{"formula": "monoclinic HfO2", "case": "C incorporated on the O sublattice, on the O site with 3 Hf neighbours at a mean 2.08 Å, net spin 1 μB at charge +1 and 0 μB at charge 0, in a metastable form at charge 0", "xc": "HISS", "remark": "it has rearranged away from the named sites; one charge is never the lowest (negative U); such values missed their lab check", "E_rel (q = +1, from the q = 0 geometry) [eV]": 1.61, "Huang–Rhys factor for lattice relaxation after the charge-state change 0 → +1, evaluated in charge state +1": 69, "effective phonon energy ħΩ in charge state +1, along the +1/0 configuration coordinate [meV]": 20, "E_rel (q = 0, from the q = +1 geometry) [eV]": 1.43, "Huang–Rhys factor for lattice relaxation after the charge-state change +1 → 0, evaluated in charge state 0": 44, "effective phonon energy ħΩ in charge state 0, along the +1/0 configuration coordinate [meV]": 28}
{"formula": "wurtzite GaN", "sg": "P63mc", "case": "K on Ga's site, net spin 1 μB at charge +1 and 2 μB at charge 0", "xc": "HSE", "remark": "the spin is unsure; may be a broken-symmetry spin state; such values missed their lab check", "E_rel (q = +1, from the q = 0 geometry) [eV]": 0.60, "Huang–Rhys factor for lattice relaxation after the charge-state change 0 → +1, evaluated in charge state +1": 16, "effective phonon energy ħΩ in charge state +1, along the +1/0 configuration coordinate [meV]": 31, "E_rel (q = 0, from the q = +1 geometry) [eV]": 0.57, "Huang–Rhys factor for lattice relaxation after the charge-state change +1 → 0, evaluated in charge state 0": 15, "effective phonon energy ħΩ in charge state 0, along the +1/0 configuration coordinate [meV]": 33}